Computed values

| formula | symmetry | theory | result |
|---|---|---|---|
| K2LiMoCl6 | R-3m | r2SCAN+U+rVV10 | hole effective mass mh* in the (001) plane 3.1 m0; hole effective mass along c 8.3 m0 |
| C14H20Br2O2 | P21/c | r2SCAN+rVV10 | mh* (3° from c) 2.1 m0; effective hole mass along a direction tilted 3° from the normal to the b–c plane 2.9 m0; m*h,b 20 m0 |
| Rb2K3OsO6 | C2/m | r2SCAN | m*h,b 11 m0; effective hole mass along a direction tilted 15° from the normal to the b–c plane 13 m0 |
| YCu2ScO4 | P-3m1 | r2SCAN | hole effective mass mh* in the (001) plane 2.4 m0; hole effective mass along c 19 m0 |